First-principles data

compound; symmetry; measured; functional; site magnetic moment (max.) [Bohr magnetons]; magnetisation μ0M [T]; energy by which FM order is favored over the best competing order [meV per magnetic atom]
Cu2MgO3; Pmmn, orthorhombic; ordered moment 0.32 μB (for Cu); DFT-r2SCAN; 0.56; 0.00; -115